Si-terminated NiSi₂(111) with subsurface interstitial N (3 N adatoms per cell (5.9 nm⁻²), the most weakly bound one moved to its preferred subsurface site no deeper than 2.58 Å while the rest remain adsorbed) was studied in RPBE on rescaled rev-vdW-DF2 geometries (remark: the same calculation in rev-vdW-DF2 missed its lab check on pure metals; the layer reconstructs the surface, and other reconstructions may be lower), where its relative energy (on-surface nitrogen taken as zero) equals 0.17 eV.

subsurface interstitial N under the Al-terminated Al3Ta(110) surface (the most weakly bound atom of an adsorbed layer of 4.3 N atoms/nm² (3 per cell), with the others left on the surface, most stable site up to 2.15 Å deep) was studied in BEEF-vdW on rescaled rev-vdW-DF2 geometries (remark: the same calculation in rev-vdW-DF2 missed its lab check on pure metals), where its relative energy (on-surface nitrogen taken as zero) equals 0.13 eV.

Within RPBE on rescaled rev-vdW-DF2 geometries, N absorbed interstitially just beneath the Ti₅Si₃(0001) surface with Si/Ti termination (N coverage 4.2 atoms/nm² (2 per cell), most weakly bound atom at its most stable site 2.15–4.3 Å below the surface, the rest staying adsorbed) (remark: the same calculation in rev-vdW-DF2 missed its lab check on pure metals; reference state: metastable, as a structure with one of the layer's atoms under the surface lies lower) is found to have a relative energy (on-surface nitrogen taken as zero) of -2.87 eV.

Within BEEF-vdW on rescaled rev-vdW-DF2 geometries, N absorbed interstitially beneath the Si-terminated RhSi(011) surface (MnP-type structure) (b shortest, c longest (b < a < c), N layer of 5.1 nm⁻², 4 per cell, least tightly bound atom in the most stable site at depth ≤ 2.15 Å, with the others still on the surface) (remark: the same calculation in rev-vdW-DF2 missed its lab check on pure metals; reference state: metastable, as a structure with another adatom moved lies lower) is found to have a relative energy (on-surface nitrogen taken as zero) of 0.58 eV.